Calculated properties

TcAgF6 (R-3) was studied in SevenNet-l3i5 (machine-learned potential), where its bulk elastic modulus equals 10 GPa.

Within PET-OMat-S (machine-learned potential), CsCl-type RuSc is found to have a bulk elastic modulus of 137 GPa.

Within SevenNet-l3i5 (machine-learned potential), Mo4Mn5CrFe2 (C2/m) is found to have a bulk elastic modulus of 207 GPa.

Within PBEsol, Bi4As3Se (Pm) is found to have a bulk elastic modulus of 51 GPa.

Within PBEsol+D3(BJ), LiAgC2 (P-6m2) is found to have a bulk elastic modulus of 51 GPa.

In2Ni3 (P-3m1) was studied in r2SCAN, where its bulk elastic modulus equals 128 GPa.

Within MACE-MPA-0 (machine-learned potential), TaTiCo2 (P21/m) is found to have a bulk elastic modulus of 179 GPa.

Within PBEsol, Al2Cu2AgPt3 (Pmmm) is found to have a bulk elastic modulus of 195 GPa.

Al5Ga3P4As4 (Cm) was studied in PET-MAD-S 1.6 (machine-learned potential), where its bulk elastic modulus equals 72 GPa.

Cu3Ir (C2/m) was studied in SevenNet-0 (machine-learned potential), where its bulk elastic modulus equals 175 GPa.

SnCs4O4 (C2/m) was studied in MACE-MPA-0 (machine-learned potential) (remark: doubtful: it relaxed to a cell whose proportions differ from the given one's by over 8%), where its bulk elastic modulus equals 16 GPa.

CuCo3 (P63/mmc) was studied in PET-OMat-S (machine-learned potential), where its bulk elastic modulus equals 191 GPa.

Within SevenNet-l3i5 (machine-learned potential), CoRu2MgC (P4/mmm) is found to have a bulk elastic modulus of 224 GPa.

Within PBEsol, AlGaIr4Ni2 (P4/mmm) is found to have a bulk elastic modulus of 260 GPa.

Within r²SCAN+rVV10, GeSe2 (germanium(IV) selenide) (P41212) is found to have a bulk elastic modulus of 25 GPa.

Within PBEsol, Al6CoRh5 (Cmmm) is found to have a bulk elastic modulus of 209 GPa.